Simulation summary

| Compound | Space group | System | Functional | Remark | Substitution energy E_sub [eV] |
|---|---|---|---|---|---|
| Ti₄AuAsN₂ | No. 187 | Sn incorporated on the As sublattice, 1 of 4 replaced | PBEsol | - | 1.55 |
| InAl₅Sb₆ | No. 156 | Pb incorporated on the In sublattice, 1 of 4 replaced | LDA | doubtful: it includes the strain energy of another functional's geometry | 1.08 |